DFT results

compound & case & functional & remark & quadrupole coupling C_Q of ¹⁷O [MHz] & field-gradient asymmetry η \\
\hline
amorphous phase of InGaZnO₄ (270 K/ps quench) & O atom (bonded to 4 In; to 3 In without the defect; 3.35 Å from the defect) at an O vacancy (charge 0; the missing O was bonded to 1 In, 1 Ga and 2 Zn; nearest metals Ga at 1.5 Å, In at 1.9 Å, Zn at 2.2 Å, Zn at 2.5 Å and In at 3.5 Å) & DFT (r2SCAN) & such values missed their lab check; a learned potential made the glass & 3.04 & 0.35 \\